We ran PBEsol on r2SCAN+rVV10 geometries on a shorted capacitor of polar (Pca21) Hf0.5Zr0.5O2 (001) between Mo(110) electrodes (8 cation planes thick, ordered alloy, bcc Mo strained to fit the film, abrupt single-domain model, polarization counted from cubic fluorite, polarized from bottom to top, with one added H atom in the bottom electrode, one per 79 Å², neutral cell) (remark: not checked against measurements) and found that its energy to add one H relative to H2 at 0 K, uncorrected is -0.13 eV.